## TiVGe (001) surface (I4/mmm), 13.8 Å film
optB88-vdW results
vacuum work function: 3.71 eV

## CaYAuSn (110) surface (F4̄3m), 5.2 Å film
LDA results
valence band maximum below the vacuum level: 3.65 eV

## Ge₃Bi₁₂Si₂Te₁₉ (Cm), close pair
PET-OMat-S (machine-learned potential) results
remark: doubtful: it includes the strain energy of another functional's geometry
energy of the pair relative to the two isolated defects: -0.490 eV

## LaCoGe₃ (100) surface (I4mm), 8.6 Å film
PBEsol results
γ_surf: 1.18 J/m^2